intermetallic YScMg2 (space group Fm-3m)
functional: DFT (r2SCAN)
density: 2.98 g/cm³

K3Na3VCl8 (space group R-3m)
functional: r2SCAN+U+rVV10
field gradient Vzz (K): -1.92 ×10²¹ V/m²
field gradient's asymmetry (K): 0.25
quadrupole coupling size (K): 2.81 MHz
highest NQR line (K): 1.42 MHz
field gradient Vzz (Na): 0.40 ×10²¹ V/m²
field gradient's asymmetry (Na): 0.27

intermetallic ScHf3 (space group Pmmn)
functional: DFT (r2SCAN)
colour CIELAB (L*): 79
colour CIELAB (a*): -6
colour CIELAB (b*): 1
colour CIELAB (C*): 6

BaSn2Te4 (space group I422)
functional: r2SCAN+rVV10
electrons per atom (filled shells, Ba 5p): 6.0
band centre from the Fermi level (filled shells, Ba 5p): -14.13 eV
electrons per atom (filled shells, Sn 5s): 1.7
band centre from the Fermi level (filled shells, Sn 5s): -7.14 eV
electrons per atom (filled shells, Sn 5p): 2.1
electrons per atom (filled shells, Te 5s): 1.8